Simulation summary

Bis(diethylamino)silane adsorbed on a full inhibitor layer of butanethiol (bound by BuSH → C4H9* + S* + ½ H2; 2.7 per nm²), less one molecule per cell, on clean W(110) surface (1.48 nm² cell) was studied in r2SCAN+rVV10, where its shortest distance from the molecule's H to the surface's W equals 1.82 Å, its shortest distance from the molecule's Si to the surface's W equals 2.56 Å, its height of the precursor's Si above the undisturbed layer's top heavy atom equals -2.3 Å and its net Bader charge of the adsorbed molecule equals -0.62 e. Within rev-vdW-DF2//r2SCAN+rVV10, the reaction O-H* + TiI4 → O-TiI3* + HI (first ligand exchange) on α-cristobalite SiO2(101) with 4.9 single silanols per nm² (1.63 nm² cell) (remark: r2SCAN+rVV10 missed its lab check on barriers) is found to have an activation barrier (from the adsorbed state) of 0.64 eV, a transition-state energy (relative to the separated reactants) of 0.01 eV, a reverse barrier (from the adsorbed products) of 0.70 eV and an overall barrier (largest rise from any state to a later one, desorption included) of 0.64 eV. Within ωB97M-V//ωB97X-D3(BJ), gaseous Be(OH)⁻ (anion of: hydroxoberyllium) is found to have a ground-state spin multiplicity of 1. Within r2SCAN meta-GGA, an O atom (bonded to 1 In, 2 Ga and 1 Zn; to 1 In and 2 Ga without the defect; 3.36 Å from the defect) at an O vacancy holding two H (charge +2; as one H on metal and a hydroxyl; the missing O was bonded to 2 In, 1 Ga and 1 Zn; nearest metals Ga at 1.7 Å, Zn at 2.2 Å, In at 2.3 Å, In at 2.3 Å and In at 3.7 Å) in amorphous InGaZnO4 (cooled at 270 K/ps) (remark: such values missed their lab check; a learned potential made the glass) is found to have a quadrupole coupling C_Q of ¹⁷O of -3.53 MHz and a field-gradient asymmetry η of 0.77.